We ran r2SCAN+rVV10 on the etch step (*CH2)SiF3 + HF(g) + H2O(g) → *CH3 + H2O(g) + SiF4(g) (HF breaking the last Si-C back bond, with H2O as the proton's relay) on hydroxylated (101) face of α-cristobalite (SiO2) bearing 4.9 Q³ silanols per nm² (1.63 nm² slab model) (remark: charges from the smooth valence density) and found that its Bader charge of the reacting C atom at the transition state is -1.37 e, its Bader charge of the reacting Si atom at the transition state is 3.23 e, its Bader charge of the reacting F atom at the transition state is -0.85 e and its Bader charge of the reacting O atom at the transition state is -1.25 e.
We ran hybrid DFT (HSE06) on Y substituting for Hf neighboring an interstitial Cu atom in m-hafnium oxide (energetically preferred configuration in each charge state) (remark: the supercell may bias an open shell's anisotropy; not checked against measurements) and found that its change in formation energy at a hydrostatic volume change of -1.5% (charge +1, Fermi level at the valence band top) is 249 meV, its change in formation energy at a hydrostatic volume change of +1.5% (charge +1, Fermi level at the valence band top) is -259 meV, its change in formation energy at -2% biaxial strain in the (001) plane (charge +1, Fermi level at the valence band top) is 495 meV, its change in formation energy at +2% biaxial strain in the (001) plane (charge +1, Fermi level at the valence band top) is -489 meV, its change in formation energy at -1% strain under uniaxial stress along [100] (charge +1, Fermi level at the valence band top) is 106 meV and its change in formation energy at +1% strain under uniaxial stress along [100] (charge +1, Fermi level at the valence band top) is -112 meV.